Computed values

Compound, Case, Method, Remark, Smallest single-hop migration energy barrier for F at charge -1 [eV]
F interstitial in amorphous Ga-Zn-O (Ga:Zn = 1:2), averaged across sites, HISS, a learned potential made the glass; not checked against measurements; a lower hop is often missed; one hop doesn't show how mobile it is, 0.95